DFT results

CoNiGeSi3 (11-20) (space group R3m), 7.7 Å thick film / PBE / vacuum work function 4.87 eV